Computed values

crystal & space group & case & method & remark & result \\
\hline
Cs$_{2}$SnP$_{2}$ & Ibam & - & HSEsol & - & computed least direct gap 2.39 eV; computed band gap with spin-orbit coupling 2.07 eV; density 4.10 g/cm³; energy above competing phases -1 meV/atom \\
Zr2SnN & P63/mmc & - & PBEsol & - & shear modulus 80 GPa; Young's modulus 204 GPa \\
Bi2W2O9 & Pbcn & - & r2SCAN+rVV10 & - & shear modulus 55 GPa; Young's modulus 134 GPa \\
AuCdSn & F-43m & - & the bands' velocities (r2SCAN, with PBEsol's spin-orbit correction) & - & plasma energy in r2SCAN, with any correction for spin-orbit coupling 6.57 eV \\
Li2Sr2Mg15 & R-3m & - & r2SCAN, for the best-conducting or the mean polarisation & - & energy of the lowest plasmon for the best-conducting or the mean polarisation 10.04 eV \\
PtSnS & Pca2$_{1}$ & - & Boltzmann equation in r2SCAN & - & share of the lattice thermal conductivity that is tunnelling between modes at 300 K by the Boltzmann equation in r2SCAN 0.36 %; ratio of the best direction's lattice thermal conductivity to the worst's at 300 K by the Boltzmann equation in r2SCAN 1.32; lattice thermal conductivity in its worst direction at 300 K by the Boltzmann equation in r2SCAN 11.39 W/(m K); mean width of the phonons, as a share of their frequency, at 300 K by the Boltzmann equation in r2SCAN 0.33 %; mean lattice thermal conductivity in r2SCAN at 300 K 13.15 W/(m K) \\
Sc$_{7}$Cl$_{12}$ & R$\bar{3}$ & - & r2SCAN & - & density 2.81 g/cm³; energy above competing phases 22 meV/atom; cohesive energy 4.38 eV/atom \\
Gd$_{4}$O$_{4}$Se$_{3}$ & Cm & - & r2SCAN & - & net magnetic moment 0.00 μB per atom \\
chalcopyrite BeSnAs$_{2}$ & I$\bar{4}$2d & (112)-oriented surface & r2SCAN & may be polar & surface energy 0.88 J/m² \\
Zn$_{2}$PI & I$\bar{4}$2d & - & r2SCAN & - & lattice thermal conductivity in its best direction at 300 K by the Boltzmann equation in r2SCAN 1.15 W/(m K) \\
BaYCuS3 & Cmcm & - & r2SCANh & - & static dielectric constant 13.6 \\
K$_{2}$PbBe$_{2}$F$_{8}$ & R$\bar{3}$m & - & r2SCAN+rVV10 & - & bulk modulus 55 GPa \\
wurtzite-derived zinc silicon nitride & - & - & AMSET (on r2SCAN's bands) & - & mobility of electrons in the photodiode 348.5 cm²/(V s); mobility of holes in the photodiode 40.2 cm²/(V s) \\
CdBeSi$_{2}$N$_{4}$ & I$\bar{4}$ & - & HSE06 & - & computed least direct gap 4.93 eV \\
AgZnGaSe$_{3}$ & Cm & - & HSE06 & - & computed least direct gap 1.18 eV \\
ScCoNiSi$_{3}$ & I4/mmm & (114)-oriented surface, no spin & r2SCAN & - & work function 4.54 eV \\
stannite-type CFTSe & - & - & r2SCAN & without scattering by spins & lattice thermal conductivity along a at 300 K by the Boltzmann equation in r2SCAN 6.66 W/(m K); lattice thermal conductivity along b at 300 K by the Boltzmann equation in r2SCAN 6.66 W/(m K); lattice thermal conductivity along c at 300 K by the Boltzmann equation in r2SCAN 6.22 W/(m K); mean lattice thermal conductivity with one isotope of each element at 300 K by the Boltzmann equation in r2SCAN 6.58 W/(m K); lattice thermal conductivity in its best direction at 300 K by the Boltzmann equation in r2SCAN 6.66 W/(m K) \\
Mo$_{2}$CoBe$_{3}$ & P6$_{3}$/mmc & - & r2SCAN & - & bulk modulus 213 GPa \\
Ca$_{3}$RhGa$_{3}$ & C2/m & - & anisotropic Eliashberg theory in r2SCAN & - & superconducting temperature by anisotropic Eliashberg theory in r2SCAN, with any correction for spin-orbit coupling 0.6 K \\
tetragonal Fe1 Mg30 O32 Sn1 & No. 123 & - & r2SCAN+U & - & density 3.82 g/cm³; energy above competing phases 65 meV/atom \\
HgCd$_{4}$S$_{5}$ & R3m & - & r2SCAN's bands fitted to HSE06's (with spin-orbit coupling) & - & band gap of the bands used, in HSE06 with spin-orbit coupling 1.54 eV \\
AgS$_{2}$ & Pa$\bar{3}$ & - & r2SCAN+rVV10 & - & bulk modulus 71 GPa \\
orthorhombic Bi3 Ir1 & No. 62 & - & r2SCAN & - & density 11.76 g/cm³; energy above competing phases 81 meV/atom; cohesive energy 3.46 eV/atom; states at Fermi level 0.36 per eV per atom \\
1T-tin diselenide & P$\bar{3}$m1 & - & r2SCAN+rVV10 & - & lattice thermal conductivity in its best direction at 300 K by the Boltzmann equation in r2SCAN 9.73 W/(m K) \\
HoFe2Si2 & I4/mmm & (001) surface & r2SCAN & - & surface energy 2.04 J/m² \\
Ta$_{3}$Mo & Immm & (103)-oriented surface & r2SCAN & - & surface energy 3.04 J/m² \\
RuIrO$_{4}$ & Cmmm & - & r2SCAN & - & net magnetic moment 0.00 μB per atom \\
AgCdInSe3 & Cm & (51-2) surface & r2SCAN+rVV10 & - & surface energy 0.46 J/m² \\
Mo$_{2}$AlC MAX phase & P6$_{3}$/mmc & - & linear response in r2SCAN & - & electron-phonon coupling λ 0.38 \\
Fe$_{7}$Ni$_{2}$ & C2/m & - & phonons alone in PBEsol, with the spins held in order, at 300 K & - & phonon-limited resistivity at 300 K 7.44 μΩ cm; phonon-limited mean free path of electrons at 300 K 23.8 nm \\
tetragonal Al8 Mn4 Y1 & No. 139 & - & r2SCAN & - & largest atomic moment 2.74 μB; magnetisation 0.00 T; size of the spin polarisation at Fermi level 0.00 %; lead of parallel spins over the best other order -20 meV per magnetic atom \\
Ti3Nb2C4 & C2/m & - & Meep, on r2SCAN & - & wire-grid extinction ratio at 193 nm 24.2 dB; wire-grid transmittance at 193 nm 31 % \\